First-principles data

Crystal & Symmetry & Functional & ε′(633 nm) & Imaginary part of the dielectric function at 633 nm \\
\hline
Pd2Ag3Au & P-3m1 & DFT (r2SCAN) & -12 & 16 \\
Y$_3$IrAg$_2$ & Cmmm & DFT (r2SCAN) & -3.4 & 10 \\
Mn3GeC & I4/mcm & DFT (r2SCAN) & 1.2 & 22 \\
Yb & Fm$\bar{3}$m & DFT (r2SCAN) & -4.9 & 17 \\
Ta$_5$Rh & Cmmm & DFT (r2SCAN) & -6.8 & 24 \\
Ba$_2$Pt$_2$Zn & Fdd2 & DFT (r2SCAN) & -1.5 & 11 \\
Y$_5$SiBi$_4$ & I4/m & r2SCAN+rVV10 & 5.0 & 8.9 \\
BaAuGa$_2$Sn & Imm2 & DFT (r2SCAN) & -1.4 & 17 \\